formula  system  functional  remark  result
bare W(110)  C atom (bonded to 3 H and Si; one of 5 alike) of intact adsorbed SiMe3(NHSiMe3), coverage 0.88 per nm²  r²SCAN ΔSCF on r²SCAN+rVV10 geometries  its lab check passed, but had no case like this; at best metastable, as a reacted form is lower; the hole is probably overscreened in this small cell; a charge-transfer final state, so the main line may lie higher  core-level C 1s binding energy (from the Fermi level, calibrated to one measured line) 285.04 eV
OH-terminated α-cristobalite SiO2(101) bearing 4.9 single Si–OH groups per square nanometer  C atom (in a molecule with no bond to the surface; bonded to 3 H and O) of intact adsorbed SiMe3(OMe), coverage = 0.61/nm2  PBEsol ΔSCF on r²SCAN+rVV10 geometries  its lab check passed, but had no case like this  core-level C 1s binding energy (from the vacuum level of the adsorbate-free surface, calibrated to one measured line) 291.96 eV
clean a-InGaZnO4 slab  C atom (bonded to O, and to O and Ga of the surface) of intact adsorbed CO, coverage = 0.86/nm2  HSE06 ΔSCF on r²SCAN+rVV10 geometries  its lab check passed, but had no case like this; one small patch, and a learned potential made the glass; a bond of the surface opens  core-level C 1s binding energy (from the vacuum level of the adsorbate-free surface, calibrated to one measured line) 293.06 eV
Ir(111), with a quarter layer of O in fcc hollows (2×2)  C atom (bonded to H, O and 2 C) of intact adsorbed iPrOH, coverage 0.98 per nm²  RPBE ΔSCF on r²SCAN+rVV10 geometries  -  core-level C 1s binding energy (from the Fermi level, calibrated to one measured line) 286.13 eV
gaseous carbonyl sulfide (COS)  C atom (bonded to O and S), molecule in vacuo  r²SCAN ΔSCF on r²SCAN+rVV10 geometries  -  core-level C 1s binding energy (from the vacuum level, calibrated to one measured line) 295.40 eV; core-level C 1s binding-energy shift (relative to C bonded to 4 H in gaseous CH4) 4.56 eV; initial-state part of the C 1s shift (relative to C bonded to 4 H in gaseous CH4) 4.91 eV; final-state (screening) part of the C 1s shift (relative to C bonded to 4 H in gaseous CH4) -0.35 eV
bare Rh(111)  C atom (bonded to 2 H, and to 3 Rh of the surface) of intact adsorbed CH2, coverage 1.01 per nm²  RPBE ΔSCF on r²SCAN+rVV10 geometries  at best metastable, as a reacted form is lower  core-level C 1s binding energy (from the Fermi level, calibrated to one measured line) 283.74 eV
SiO2 on diamond(111)  mean line of the regular C atoms inside the diamond in a stack  HSE06 ΔSCF  one small model of the interface  core-level C 1s binding energy (from the valence band maximum of diamond, calibrated to one measured line) 284.44 eV
clean Si(100)-p(2×2) with buckled dimers  C atom (bonded to 3 H and C; C-C 1.53 Å; one of 2 alike) of intact adsorbed AlEt3, coverage = 0.85/nm2  r²SCAN ΔSCF on r²SCAN+rVV10 geometries  its lab check passed, but had no case like this; at best metastable, as a reacted form is lower  core-level C 1s binding energy (from the vacuum level of the adsorbate-free surface, calibrated to one measured line) 288.96 eV
bare (0001)-oriented cobalt surface  C atom (in C3H7ClSi; bonded to 2 H and 2 C) of reacted Si(nPr)Cl3 (split into C3H7ClSi (on Co) and 2 × Cl (on Co)), coverage = 1.19/nm2  r²SCAN ΔSCF on r²SCAN+rVV10 geometries  its lab check passed, but had no case like this; other products may be lower; the hole is probably overscreened in this small cell; a charge-transfer final state, so the main line may lie higher  core-level C 1s binding energy (from the Fermi level, calibrated to one measured line) 284.72 eV
gaseous N,N'-diisopropylacetamidine (HiPr-amd)  C atom (bonded to 3 H and C; C-C 1.52 Å; one of 2 alike), molecule in vacuo  HSE06 ΔSCF on r²SCAN+rVV10 geometries  -  core-level C 1s binding energy (from the vacuum level, calibrated to one measured line) 289.89 eV; core-level C 1s binding-energy shift (relative to C bonded to 4 H in gaseous CH4) -0.95 eV
gaseous imidazole  C atom (bonded to H, C and N; the lower in binding energy of 2 such), isolated molecule  RPBE ΔSCF on r²SCAN+rVV10 geometries  -  core-level C 1s binding energy (from the vacuum level, calibrated to one measured line) 290.75 eV; core-level C 1s binding-energy shift (relative to C bonded to 4 H in gaseous CH4) -0.09 eV
clean C54-TiSi2(001)  C atom (bonded to 3 H and C; one of 4 alike) of intact adsorbed SiH2(NEt2)2, coverage = 0.64/nm2  r²SCAN ΔSCF on r²SCAN+rVV10 geometries  its lab check passed, but had no case like this; the thin slab distorts; the surface is metastable, as it has a lower form; partly dissociated, with a bond stretched by over 18%  core-level C 1s binding energy (from the Fermi level, calibrated to one measured line) 285.00 eV
(2×2)-O_hcp/Ru(0001) at θ_O = 0.25  C atom (bonded to O and 2 C, and to Ru of the surface) of intact adsorbed hexafluoroacetylacetone (enol), coverage = 0.99/nm2  RPBE ΔSCF on r²SCAN+rVV10 geometries  its lab check passed, but had no case like this  core-level C 1s binding energy (from the Fermi level, calibrated to one measured line) 285.43 eV
bare RuAl(110)  C atom (bonded to 2 F, and to 2 Ru of the surface) of intact adsorbed CF2, coverage 1.00 per nm²  r²SCAN ΔSCF on r²SCAN+rVV10 geometries  its lab check passed, but had no case like this; at best metastable, as a reacted form is lower  core-level C 1s binding energy (from the Fermi level, calibrated to one measured line) 286.73 eV
hydroxylated (-111) surface of monoclinic HfO2 with 2.3 terminal and 2.3 bridging OH groups per nm²  C atom (bonded to O and Ru; one of 3 alike) of intact adsorbed tricarbonyl(1,3-cyclohexadiene)ruthenium, coverage = 0.76/nm2  PBEsol ΔSCF on r²SCAN+rVV10 geometries  its lab check passed, but had no case like this; less sure, as electrons probably drifted into a level that the hole pulls down  core-level C 1s binding energy (from the vacuum level of the adsorbate-free surface, calibrated to one measured line) 292.74 eV
clean (110) surface of NiAl  C atom (bonded to 3 H and Si; one of 3 alike) of intact adsorbed SiMe3(OMe), coverage = 1.08/nm2  PBEsol ΔSCF on r²SCAN+rVV10 geometries  its lab check passed, but had no case like this; the hole is probably overscreened in this small cell  core-level C 1s binding energy (from the Fermi level, calibrated to one measured line) 284.73 eV
β-Si3N4(0001) with 6.0 NH2 and 6.0 NH per nm²  C atom (bonded to 3 F and C; C-F 1.32 to 1.36 Å, C-C 1.55 Å) of intact adsorbed hexafluoroacetylacetone (enol), coverage 0.67 per nm²  HSE06 ΔSCF on r²SCAN+rVV10 geometries  its lab check passed, but had no case like this; at best metastable, as a reacted form is lower; less sure, as electrons probably drifted into a level that the hole pulls down  core-level C 1s binding energy (from the vacuum level of the adsorbate-free surface, calibrated to one measured line) 296.15 eV
amorphous Al2O3 surface with OH at an areal density of 7.2 nm⁻²  C atom (bonded to 2 H and 2 C; C-C 1.52 to 1.53 Å) of intact adsorbed butanal, coverage = 0.90/nm2  HSE06 ΔSCF on r²SCAN+rVV10 geometries  one small patch, and a learned potential made the glass; the surface is metastable, as it has a lower form  core-level C 1s binding energy (from the vacuum level of the adsorbate-free surface, calibrated to one measured line) 291.17 eV
Mo(110), with half a layer of O in threefold hollows (2×1)  C atom (in CO; bonded to O, and to 2 Mo of the surface) of reacted tricarbonyl(1,3-cyclohexadiene)ruthenium (split into C8H8O2Ru (on Mo and O) and CO (on Mo)), coverage 0.89 per nm²  r²SCAN ΔSCF on r²SCAN+rVV10 geometries  its lab check passed, but had no case like this; other products may be lower  core-level C 1s binding energy (from the Fermi level, calibrated to one measured line) 285.27 eV
bare, distorted (100) surface of cubic TaN  C atom (bonded to O and 2 C) of intact adsorbed hexafluoroacetylacetone (enol), coverage = 0.65/nm2  r²SCAN ΔSCF on r²SCAN+rVV10 geometries  its lab check passed, but had no case like this; the thin slab distorts; the surface is metastable, as it has a lower form; the slab is probably too thin, so it may be 0.4 eV off  core-level C 1s binding energy (from the Fermi level, calibrated to one measured line) 286.53 eV
bare Pt(111)  C atom (in C8H10O2Ru; bonded to 3 C and Ru; one of 2 alike) of the adsorbed product of the step Ru(dmbd)(CO)3 → Ru(dmbd)(CO)2* + CO* (dmbd = 2,3-dimethylbutadiene), coverage 0.94 per nm²  r²SCAN ΔSCF on r²SCAN+rVV10 geometries  its lab check passed, but had no case like this; the program warned about the relaxation's electronic state; the product may have lower forms; a charge-transfer final state, so the main line may lie higher  core-level C 1s binding energy (from the Fermi level, calibrated to one measured line) 284.57 eV
hydroxylated MgO(111) surface with 13.1 bridging OH groups per nm²  C atom (in CH3O3S; bonded to 3 H and S) of the adsorbed product of the step OH* + MeSO3H → O3SMe* + H2O, coverage = 1.09/nm2  PBEsol ΔSCF on r²SCAN+rVV10 geometries  its lab check passed, but had no case like this; the product may have lower forms  core-level C 1s binding energy (from the vacuum level of the adsorbate-free surface, calibrated to one measured line) 289.03 eV
Si0.5Ge0.5(100)-(2×1), with one H on each dimer atom  C atom (in C2H5; bonded to 3 H and C) of reacted ZnEt2 (split into C2H5Zn (on Ge) and C2H5 (on Si)), coverage 0.82 per nm²  r²SCAN ΔSCF on r²SCAN+rVV10 geometries  its lab check passed, but had no case like this; one random arrangement of the alloy; other products may be lower  core-level C 1s binding energy (from the vacuum level of the adsorbate-free surface, calibrated to one measured line) 289.73 eV
β-Ga2O3 (010) surface without adsorbates  C atom (in C5HF6O2; bonded to O and 2 C, and to O of the surface) of reacted hexafluoroacetylacetone (enol) (split into C5HF6O2 (on Ga and O) and H (on O)), coverage = 0.73/nm2  PBEsol ΔSCF on r²SCAN+rVV10 geometries  its lab check passed, but had no case like this; the surface is metastable, as it has a lower form; other products may be lower  core-level C 1s binding energy (from the vacuum level of the adsorbate-free surface, calibrated to one measured line) 294.12 eV